Simulation summary

[r2SCAN+rVV10] WTe2 (space group R3m): bulk modulus = 40 GPa
[DFT (r2SCAN)] Zr3InC (space group Cmcm, no. 63): bulk modulus = 129 GPa
[r2SCAN+rVV10] La4SbTe3 (space group Cmmm, no. 65): bulk modulus = 60 GPa
[DFT (r2SCAN)] Ag2In4Ga (space group C2/m, no. 12): bulk modulus = 55 GPa
[DFT (r2SCAN)] AcH3F6 (space group R3m, no. 160): bulk modulus = 54 GPa
[DFT (r2SCAN)] YAlSn2 (space group P4/mmm, no. 123): bulk modulus = 67 GPa
[DFT (r2SCAN)] Na2Ca3Ta2O9 (space group R32, no. 155): bulk modulus = 71 GPa
[DFT (r2SCAN)] RuRh2Ge4 (space group C2/m): bulk modulus = 127 GPa
[r2SCAN+rVV10] Ba3SrPt2 (space group C2/m, no. 12): bulk modulus = 17 GPa
[r2SCAN+rVV10] C20H22N4O6S2 (space group P-1): bulk modulus = 15 GPa
[DFT (r2SCAN)] CsLiFeS2 (space group Cmme): bulk modulus = 31 GPa
[r2SCAN+U+rVV10] NiMnI4 (space group R-3m, no. 166): bulk modulus = 22 GPa
[r2SCAN+rVV10] SrAl4Se7 (space group Pmn2_1, no. 31): bulk modulus = 23 GPa
[DFT (r2SCAN)] Sc3Cu2Ga (space group P-3m1, no. 164): bulk modulus = 93 GPa
[DFT (r2SCAN)] BaPtIn (space group C2/m): bulk modulus = 36 GPa
[DFT (r2SCAN)] Sr2YZn6 (space group P6/mmm, no. 191): bulk modulus = 48 GPa
[DFT (r2SCAN)] Sc8Al2Sn (space group C2/m): bulk modulus = 68 GPa
[DFT (r2SCAN)] ScMg5Pt6 (space group Cmmm, no. 65): bulk modulus = 139 GPa
[r2SCAN+U] BaLa2CoO5 (space group Immm, no. 71): bulk modulus = 120 GPa
[DFT (r2SCAN)] WFeSn (space group F-43m, no. 216): bulk modulus = 203 GPa
[DFT (r2SCAN)] Ca5YZn6 (space group Cmmm, no. 65): bulk modulus = 41 GPa
[DFT (r2SCAN)] Co3NiAs4 (space group Pm, no. 6): bulk modulus = 151 GPa
[r2SCAN+rVV10] InSiSe3 (space group C2/m): bulk modulus = 26 GPa
[DFT (r2SCAN)] V2Co9Ga (space group P4/mmm, no. 123): bulk modulus = 206 GPa